Calculated properties

Crystal	Space group	System	Theory	Remark	Result
substitutional Sc on the Rh site 0.8 Å below the Si-terminated (011) surface of MnP-type RhSi	-	lattice parameters b < a < c, Sc moves off the lattice site on relaxation	RPBE on rescaled rev-vdW-DF2 geometries	the same calculation in rev-vdW-DF2 missed its lab check on pure metals	E_f(Sc_Rh) with respect to solid Sc and Rh 0.82 eV; energy change on moving the impurity to this site from an equivalent site 3.3 Å below the surface -0.15 eV
a shorted capacitor of polar (Pca21) ZrO2 (001) between Ti-ended TiB2(0001) electrodes	-	8 cation planes thick, AlB2-type TiB2 strained to fit the film, abrupt single-domain model, polarization counted from cubic fluorite	TASK on r2SCAN+rVV10 geometries	not checked against measurements; the film became distorted at an interface	out-of-plane electric field Ez inside the film (negative if antiparallel to P) -2.7 MV/cm
cubic TiN	Fm-3m, cubic	(100) cleavage through a layer of substitutional Ir on Ti sites, Ir at 2.79 atoms per nm² = 1 per 4 primitive cells of the plane, no net charge, fracture between atomic planes spaced 2.12 Å, Ti+N-terminated on both sides	PBEsol on rescaled r2SCAN geometries	not checked against measurements; may be of another magnetic state	change in rigid work of separation per Ir atom relative to the pure crystal -1.35 eV; critical stress σc for rigid cleavage, estimated at the r²SCAN peak-stress opening 30.2 GPa; relative change in maximum cleavage stress with respect to the pristine crystal, estimated at the separation where the r²SCAN traction peaks -10.0 %
HfN	Fm-3m	interstitial P, most stable site, P takes a site of N and pushes that atom out, P next to 1 N, host N displaced off the lattice sites, P taken from P2 gas	r2SCAN+rVV10 on rescaled r2SCAN geometries	not checked against measurements; the small cell strains the interstitial, raising its energy	E_sol (no ZPE) 5.16 eV; ZPE-corrected solution energy (ZPE from r2SCAN) 5.23 eV
Zn adatom on Hf(0001)	-	-	transition-state theory on PBEsol	the same calculation in r2SCAN+rVV10 missed its lab check on barriers	single-path hopping rate in the most favourable direction at 25 °C 4.2e+09 s⁻¹; single-path hopping rate in the most favourable direction at 100 °C 1.5e+10 s⁻¹; single-path hopping rate in the most favourable direction at 250 °C 6.2e+10 s⁻¹
orthorhombic ZrSi2	Cmcm, orthorhombic	W_i diffusion, cell edges c, a, b in order of increasing length	optB86b-vdW on r2SCAN geometries	not checked against measurements	migration energy in the (010) plane 3.18 eV; Em (3D), upper bound 5.70 eV; formation energy of the highest transition state for W migration, referenced to bulk W 5.27 eV
bare zinc-blende ZnS(110)	-	etch step CHF3(g) → CHF2 (on 1 S) + F (on 1 Zn) (CHF3 breaking its C-F bond), A = 1.22 nm² per surface cell	transition-state theory on rev-vdW-DF2//r2SCAN+rVV10	not checked against measurements	log10 of the reaction rate per free site (s⁻¹) from the gas at 1 Torr and 25 °C -21.0; log10 of the reaction rate per free site (s⁻¹) from the gas at 1 Torr and 250 °C -11.2; log10 of the reaction rate per free site (s⁻¹) from the gas at 1 Torr and 600 °C -5.8; log10 of the rate constant (s⁻¹) from the adsorbed state at 25 °C -14.1; log10 of the rate constant (s⁻¹) from the adsorbed state at 250 °C -3.0
clean (10-10) surface of GaN	-	reaction N2H4(g) → NH2* + NH2* (dissociative adsorption; NH2 goes to the Ga atom and NH2 to the N atom) at two top atoms that face each other across a trough (bare Ga and bare N), lateral cell area of 1.32 nm²	rev-vdW-DF2//r2SCAN+rVV10	not checked against measurements	adsorption energy of the reactant before it reacts (negative values mean binding) -2.01 eV; product energy referenced to the separated reactants -1.56 eV